| Crystal | Space group | System | Method | Remark | Result | observed |
|---|---|---|---|---|---|---|
| Ge1 Si1 Ti2 Zr2 | Imma | - | PET-OMAD-S (machine-learned potential) | - | cell volume per atom 17 Å^3/atom | - |
| Hf1 N3 Sc2 | P-3m1 | - | PET-OMat-S (machine-learned potential) | - | polycrystalline shear modulus in the Voigt-Reuss-Hill approximation 161.8 GPa; Young's modulus (Voigt–Reuss–Hill average) 387.8 GPa; elastic stiffness constant C11 435.8 GPa; elastic stiffness constant C12 106.7 GPa; elastic stiffness constant C13 105.9 GPa; elastic stiffness constant C33 422.8 GPa | - |
| ScI3 | R-3 | -1.5% biaxial strain in the (0001) plane | DFT-LDA | - | lowest zone-centre optic mode frequency (negative when imaginary) 46.97 cm⁻¹ | - |
| Ca2PbBr6 | C2/m | -1.2% biaxial strain in the (001) plane | rVV10 | - | cell volume per atom 33 Å^3/atom | - |
| Cu1 In3 Sr2 | Cm | - | r2SCAN+SOC | - | cell volume per atom 27 Å^3/atom | - |
| Cu2 Ga1 In1 Te4 | I-42m | - | DFT (PBEsol) | - | polycrystalline shear modulus in the Voigt-Reuss-Hill approximation 22.94 GPa; Young's modulus (Voigt–Reuss–Hill average) 60.22 GPa; elastic stiffness constant C11 72.93 GPa; elastic stiffness constant C12 43.56 GPa; elastic stiffness constant C13 43.88 GPa; elastic stiffness constant C33 72.87 GPa | - |
| PdP2S6 | Pmna | - | hybrid DFT (HSE06) | - | average electron effective mass 1.16 m_e | - |
| Ga2 P1 Sb1 | Pmn2₁ | - | DFT (r2SCAN) | - | calculated minimum vertical band gap 0.196 eV | - |
| Hf2ZrIr6Pt3 | C2/m | -0.75% biaxial strain in the (001) plane | hybrid DFT (HSE06) | - | calculated electronic band gap 0.0 eV | - |
| As1 Au1 Sn1 | P3m1 | - | PET-OMAD-S (machine-learned potential) | - | formation energy per atom 0.0 eV/atom | - |
| W2Mo2GeSi7 | P4mm | - | HSE12 | - | calculated electronic band gap 0.0 eV | - |
| Al1 Ga2 Ta1 | I4/mmm | - | DFT (r2SCAN) | - | density of electronic states g(E) within roughly 0.2 eV on either side of the Fermi level 0.154 states/eV per atom; average electron speed at the Fermi level 3.466 10⁵ m/s; directionally averaged bare plasma frequency 2.166 eV; in-plane Drude plasma frequency 1.752 eV; bare c-axis plasma frequency ωp,c 2.816 eV; directionally averaged resistivity–mean free path product 47.19 10⁻¹⁶ Ω m² | - |
| Ge3 Sn1 | C2/m | - | optB86b-vdW | doubtful: it includes the strain energy of another functional's geometry | formation energy per atom 0.0 eV/atom | - |
| delafossite AgInO₂ | R-3m | +1.2% uniaxial strain along [1-100] | DFT (PBEsol) | - | E_strained − E_unstrained 0.847 meV atom⁻¹; uniaxial tensile stress (negative in compression) 1.547 GPa | - |
| alpha-TeO2 | P41212 | -3% biaxial strain in the (110) plane | DFT (PBEsol) | - | calculated electronic band gap 2.6 eV | unstrained TeO2 (α, P41212): optical gap 3.75 eV |
| Rh1 Sb1 | P6₃/mmc | - | DFT (r2SCAN) | - | calculated electronic band gap 0.0 eV | - |
| Ba2 F1 N1 | R-3m | at 2 GPa | DFT-LDA | - | cell volume per atom 21 Å^3/atom | - |
| As3 P1 Si2 Zn2 | C2 | +3% biaxial strain in the (001) plane, other dimensions held | DFT (PBEsol) | - | lowest zone-centre optic mode frequency (negative when imaginary) 82.51 cm⁻¹ | - |
| Ba1 Cd4 Ga2 In2 Sr1 | Amm2 | - | hybrid DFT (HSE06) | - | density of electronic states g(E) within roughly 0.2 eV on either side of the Fermi level 0.353 states/eV per atom; polycrystalline shear modulus in the Voigt-Reuss-Hill approximation 24.73 GPa; Young's modulus (Voigt–Reuss–Hill average) 62.21 GPa; VRH Poisson's ratio 0.258; polycrystalline longitudinal elastic wave velocity vl 3.411 km s⁻¹; speed of sound (shear waves, polycrystal) 1.949 km s⁻¹ | - |
| In2 N4 Sc1 Y1 | R-3m | at 10 GPa | DFT (PBEsol) | - | cell volume per atom 12 Å^3/atom | - |
| Bi1 Na1 S2 | R-3m | - | r2SCAN+D4 | without LO-TO splitting | top zone-centre optical mode 342 cm⁻¹ | - |
| PtNiCuAl3 | P4mm | - | optB88-vdW | - | density of electronic states g(E) within roughly 0.2 eV on either side of the Fermi level 0.305 states/eV per atom | - |
| In2 N3 P2 Sc3 | C2/m | - | DFT (r2SCAN) | - | density of electronic states g(E) within roughly 0.4 eV on either side of the Fermi level 0.174 states/eV per atom | - |
| CuPt-ordered InAlP₂ | R3m | -2% biaxial strain in the (0001) plane | GFN1-xTB (tight binding) | - | lowest zone-centre optic mode frequency (negative when imaginary) 48.15 cm⁻¹ | - |